Calculated properties

r2SCAN ΔSCF on r2SCAN+rVV10 geometries gives an O atom (bonded to H and C, and to Al of the surface; donating an H bond to F) of intact adsorbed EtOH on AlN(0001) with a 3:4 ratio of adsorbed F to top-layer Al (coverage 1.00 per nm²) (remark: not checked against measurements; the slab has an unscreened polarization field; a bond of the surface opens) an O 1s core-level binding-energy shift from O bonded to H and C in ethanol vapor of 1.07 eV, an initial-state part of the O 1s shift (relative to O bonded to H and C in gaseous EtOH) of 2.87 eV and a final-state (screening) part of the O 1s shift (relative to O bonded to H and C in gaseous EtOH) of -1.80 eV.
PBE0-D3(BJ) on r2SCAN+rVV10 geometries gives the reaction W-O + H2S → W-SH + H-O of one molecule with one W-O bond in WO₃ (amorphous) (at one 1.94 Å bond picked for a low transition state, with the attacked W bonded to 5 O, and the leaving O to 2 W at an angle of 105° to the bond) (remark: not checked against measurements; a learned potential made the glass; other bonds change too; its cells are open ones, with large voids; the search is unsure in glasses with a metal; counted from a lower form of the glass) a pre-reactive complex energy relative to the separated reactants (free molecule and empty glass) of -0.91 eV.
HSE06 on r2SCAN geometries predicts that an In atom (bonded to 5 O and 1 H; to 6 O without the defect; 1.97 Å from the defect) at an O vacancy holding one H (charge -1; as H on metal; the missing O was bonded to 3 In and 1 Zn; nearest metals In at 2.0 Å, In at 2.1 Å, Zn at 2.4 Å, Zn at 3.2 Å and Zn at 3.2 Å) in amorphous In-Ga-Zn oxide (In:Ga:Zn = 2:1:3) (remark: such values missed their lab check, which had only other elements; a learned potential made the glass; it may ionize in a larger cell; metals trap two of the electrons, and in HSE06 such forms are almost never as stable as charge +1; includes a lasting rearrangement of the glass) has a ¹¹⁵In quadrupolar coupling constant C_Q of 120 MHz.
ωB97M-V//ωB97X-D3(BJ) gives the gas-phase dissociative ionization e⁻ + Hf(OMe)4(PMe3) → Hf(OMe)4 + PMe3⁺ + 2 e⁻ (remark: not checked against measurements) a thermochemical threshold at 0 K of 8.28 eV.
DFT (r2SCAN) predicts that the R3m phase of InGaZnO₄ with antimony impurities occupying 6.25% of the gallium lattice sites (7.7×10²⁰ per cm³) (crystal with Ga and Zn in separate layers, periodic array of neutral dopants, at the undoped r2SCAN lattice, site symmetry 3m, no spin-orbit coupling) (remark: not checked against measurements; another form is close in energy, and other methods may prefer it) has a host-core-aligned shift of the valence band maximum (VBM) with doping of 0.000 eV, a spectral weight retained by the valence band edge of 98 % and a projection of the VBM state onto Sb of 0.1 %.
rev-vdW-DF2//r2SCAN+rVV10 predicts that the removal of one surface atom as SiCl4(g) on HCl-covered 4H-SiC(11-20) (11.2 HCl per nm², starting from the bare surface) (1.07 nm² cell) (remark: not checked against measurements; a rebuilt layer, which a real surface needn't reach; an upper bound) has a lowest removal energy found among the sites, with any ligands supplied by the surface of 2.18 eV.
r2SCAN+rVV10 predicts that the band of the rock of CH3 bonded to Si (mixed with the antisymmetric Si-C stretch of CH3 bonded to Si; the 2nd highest in wavenumber of 3 such; 2 modes per cell) at the reacting site after the step SiMe3(NMe2) → SiMe3* + NMe2* on clean Al(111) (1.1 nm² cell) (remark: the product may have lower forms) has a contribution of the assigned motion to the band of 57 %.
HSE06-D3(BJ)//r2SCAN+rVV10 with a ωB97M-V cluster correction gives the reaction Ge-O-H* + SiH3(NiPr2) → Ge-O-SiH3* + HNiPr2 (next cycle's ligand exchange; following O-H* + GeCl4 → O-GeCl3* + HCl and then O-GeCl3* + H2O → O-GeCl2(OH)* + HCl and then O-GeCl2(OH)* + H2O → O-GeCl(OH)2* + HCl and then O-GeCl(OH)2* + H2O → O-Ge(OH)3* + HCl; the grafted Ge is bonded to one O of the surface) on α-cristobalite SiO2(101) with 4.9 single silanols per nm² (1.63 nm² cell) (remark: not checked against measurements) a reactant adsorption energy (negative if bound) of -0.94 eV, a ΔE_rxn (separated reactants → separated products) of -0.53 eV, a ΔE_rxn from separated reactants to products still adsorbed on the surface of -1.21 eV and a ΔE_des (gaseous product) of 0.68 eV.